DFT results

DFT-PBEsol gives the Ruddlesden-Popper phase Ba2TiO4 (unstressed) (remark: not checked against measurements) an energy relative to 1 perovskite BaTiO3 + 1 rock-salt BaO of -341.7 meV per formula unit.